DFT results

Compound; Case; Theory; Remark; Result
reduced-density amorphous InGaZnO4 (ρ = 5.24 g cm⁻³); "Ga atom (neighbours O at 1.81, 1.83, 1.84 and 1.90 Å; nearest metal Zn at 2.74 Å), defect-free quenched configuration #4"; LAK ΔSCF on r²SCAN geometries; "not checked against measurements; a learned potential made the glass"; gallium 2p core-level binding energy minus its mean value in the film without defects -0.34 eV
amorphous oxide of Ga and Zn in the atomic ratio 2:1; "Ga atom (with a share of the trapped electrons; neighbours O at 1.84, 1.88 and 2.00 Å; nearest metal Zn at 2.49 Å; 2.49 Å from the defect) at interstitial H (charge -1; as a hydroxyl; nearest metals Ga at 2.5 Å, Ga at 2.5 Å, Zn at 2.6 Å, Zn at 2.7 Å and Ga at 3.1 Å)"; LAK ΔSCF on r²SCAN geometries; "not checked against measurements; a learned potential made the glass; metals trap two of the electrons, and in HSE06 such forms are almost never as stable as charge +1; includes a lasting rearrangement of the glass; without the cell's charged background, about 0.2 eV higher per unit of positive charge"; gallium 2p core-level binding energy minus its mean value in the film without defects -0.31 eV
α-aluminum oxide; nearest-neighbor Ga_Al–H_i pair, charge -1, atom: Ga with 1 H at 1.58 Å and 6 O at 1.95 to 2.22 Å, part of the defect; PBEsol ΔSCF on r²SCAN geometries; such values missed their lab check, which had only other elements; Ga 2p BE shift referenced to the gallium-on-aluminum defect with charge 0 -0.89 eV
Ga2O3 in the amorphous phase; "Ga atom (neighbours O at 1.85, 1.85, 1.87 and 1.87 Å; nearest metal Ga at 2.89 Å), defect-free quenched configuration #1"; LAK ΔSCF on r²SCAN geometries; "not checked against measurements; a learned potential made the glass"; gallium 2p core-level binding energy minus its mean value in the film without defects 0.29 eV
Al2SiO5 film on the GaN(0001) substrate; "Ga atom (bonded to 4 N at 1.89 to 1.95 Å; 1.7 Å into the GaN from the interface at the N face (000-1) of GaN) in a stack"; r²SCAN ΔSCF on HSE06 geometries; "atoms' shifts narrowly missed their lab check; one small model of the interface"; ΔEB(Ga 2p) referenced to the average line position inside the GaN 0.08 eV
amorphous InGaZnO_x (In/Ga/Zn molar ratio 1/1/4); "Ga atom (neighbours O at 1.84, 1.88 and 1.93 Å; H at 1.59 Å; nearest metal Zn at 3.02 Å; 1.59 Å from the defect) at interstitial H (charge -1; as H on metal; nearest metals Ga at 1.6 Å, In at 2.2 Å, Zn at 2.5 Å, In at 3.4 Å and Ga at 3.5 Å)"; HSE06 ΔSCF on r²SCAN geometries; "not checked against measurements; a learned potential made the glass; usually not the lowest form at this charge; includes a lasting rearrangement of the glass; without the cell's charged background, about 0.2 eV higher per unit of positive charge"; gallium 2p core-level binding energy minus its mean value in the film without defects 0.35 eV
amorphous HfO2/amorphous InGaZnO4 heterostructure; "Ga atom (bonded to 4 O at 1.79 to 1.88 Å; 1.1 Å into the amorphous InGaZnO4 from the interface) in a stack"; HSE06 ΔSCF; "atoms' shifts narrowly missed their lab check; one small model of the interface"; Ga 2p XPS peak shift towards higher binding energy from the average position inside the amorphous InGaZnO4 -0.23 eV
hexagonal gallium nitride; Ti_Ga defect, charge +1, atom: Ga with 4 N at 1.94 to 1.99 Å, 3.2 Å from the defect; HSE06 ΔSCF on r²SCAN geometries; such values missed their lab check, which had only other elements; Ga 2p core-level shift relative to the perfect crystal 0.49 eV
amorphous Al2O3 on (-201) β-Ga2O3; "Ga atom (bonded to 1 H at 1.75 Å and 3 O at 1.79 to 1.83 Å; bonded to the added H; 0.5 Å into the β-Ga2O3 from the interface) at an O vacancy with added H (charge +1; 1.0 Å into the β-Ga2O3 from the interface) in a stack"; HSE06 ΔSCF; "atoms' shifts narrowly missed their lab check; one small model of the interface; the glass has partly ordered"; ΔBE (Ga 2p, same atom, with defect minus without) 0.84 eV
amorphous InGaZnO_x (In/Ga/Zn molar ratio 1/1/2); "Ga atom (with a share of the trapped electrons; neighbours O at 1.86, 1.93 and 1.99 Å; nearest metal Zn at 2.39 Å; 4.5 Å from the defect) at an O vacancy holding one H (charge -1; as H on metal; the missing O was bonded to 1 Ga and 2 Zn; nearest metals Zn at 1.6 Å, Zn at 1.9 Å, Ga at 2.0 Å, Zn at 2.9 Å and Ga at 3.3 Å)"; HSE06 ΔSCF on r²SCAN geometries; "not checked against measurements; a learned potential made the glass; it may ionize in a larger cell; metals trap two of the electrons, and in HSE06 such forms are almost never as stable as charge +1; without the cell's charged background, about 0.2 eV higher per unit of positive charge"; gallium 2p core-level binding energy minus its mean value in the film without defects -0.80 eV
amorphous In-Ga-Zn oxide (In:Ga:Zn = 1:4:1); "Ga atom (with a share of the trapped electrons; neighbours O at 1.87, 1.89 and 2.08 Å; nearest metal Ga at 2.52 Å; 1.71 Å from the defect) at an O vacancy (charge 0; the missing O was bonded to 3 Ga; nearest metals Ga at 1.6 Å, Ga at 1.7 Å, Ga at 2.4 Å, Ga at 2.8 Å and Ga at 3.2 Å)"; LAK ΔSCF on r²SCAN geometries; "not checked against measurements; a learned potential made the glass"; gallium 2p core-level binding energy minus its mean value in the film without defects -0.19 eV
amorphous oxide of In and Ga in the atomic ratio 1:5; "Ga atom (with a share of the trapped electrons; neighbours O at 1.92, 1.95 and 2.20 Å; nearest metal Ga at 2.81 Å; 1.52 Å from the defect) at an O vacancy holding one H (charge -1; as H on metal; the missing O was bonded to 1 In and 3 Ga; nearest metals Ga at 1.5 Å, Ga at 2.1 Å, Ga at 2.1 Å, In at 2.3 Å and In at 3.5 Å)"; r²SCAN ΔSCF; "not checked against measurements; a learned potential made the glass; metals trap two of the electrons, and in HSE06 such forms are almost never as stable as charge +1; without the cell's charged background, about 0.2 eV higher per unit of positive charge"; gallium 2p core-level binding energy minus its mean value in the film without defects -0.45 eV
amorphous oxide of Ga and Zn in the atomic ratio 5:1; "Ga atom (neighbours O at 1.90, 1.90, 1.97 and 2.09 Å; H at 1.56 Å; nearest metal Ga at 2.92 Å; 1.56 Å from the defect) at interstitial H (charge -1; as H on metal; nearest metals Ga at 1.6 Å, Ga at 2.5 Å, Ga at 2.8 Å, Ga at 3.0 Å and Ga at 3.3 Å)"; r²SCAN ΔSCF; "not checked against measurements; a learned potential made the glass; usually not the lowest form at this charge; without the cell's charged background, about 0.2 eV higher per unit of positive charge"; gallium 2p core-level binding energy minus its mean value in the film without defects -0.66 eV
amorphous In-Ga-Zn oxide (In:Ga:Zn = 1:3:2); "Ga atom (with a share of the trapped electrons; neighbours O at 1.90, 1.91 and 1.95 Å; nearest metal Zn at 2.36 Å; 3.81 Å from the defect) at an O vacancy holding one H (charge -1; as H on metal; the missing O was bonded to 2 In, 1 Ga and 1 Zn; nearest metals Ga at 1.8 Å, In at 1.9 Å, Zn at 2.6 Å, In at 3.0 Å and Ga at 3.6 Å)"; LAK ΔSCF on r²SCAN geometries; "not checked against measurements; a learned potential made the glass; it may ionize in a larger cell; metals trap two of the electrons, and in HSE06 such forms are almost never as stable as charge +1; without the cell's charged background, about 0.2 eV higher per unit of positive charge"; gallium 2p core-level binding energy minus its mean value in the film without defects -1.36 eV
amorphous InGaZnO_x (In/Ga/Zn molar ratio 3/2/1); "Ga atom (neighbours O at 1.83, 1.85, 1.86 and 1.92 Å; nearest metal Zn at 2.79 Å; 2.92 Å from the defect) at interstitial H (charge +1; as a hydroxyl; nearest metals In at 2.5 Å, In at 2.7 Å, In at 2.7 Å, In at 2.9 Å and Ga at 2.9 Å)"; LAK ΔSCF on r²SCAN geometries; "not checked against measurements; a learned potential made the glass; without the cell's charged background, about 0.2 eV higher per unit of positive charge"; gallium 2p core-level binding energy minus its mean value in the film without defects 0.20 eV
amorphous oxide of In and Ga in the atomic ratio 1:1; "Ga atom (neighbours O at 1.89, 1.92, 1.96, 2.03 and 2.06 Å; nearest metal In at 3.09 Å; 2.54 Å from the defect) at interstitial H (charge +1; as a hydroxyl; nearest metals Ga at 2.5 Å, Ga at 2.7 Å, In at 2.7 Å, In at 2.7 Å and Ga at 2.8 Å)"; HSE06 ΔSCF on r²SCAN geometries; "not checked against measurements; a learned potential made the glass; without the cell's charged background, about 0.2 eV higher per unit of positive charge"; gallium 2p core-level binding energy minus its mean value in the film without defects 0.56 eV